DFT results

copper (space group Fm-3m), Al-Cl complex formed by replacing two Cu atoms with one Al and one Cl, d = 5.10 Å vs 5.05 Å on the ideal lattice, 1 host neighbor in common, 108-site cell | r2SCAN meta-GGA | d_min(Cl-Cu) 2.60 Å | Cl off-site displacement 0.01 Å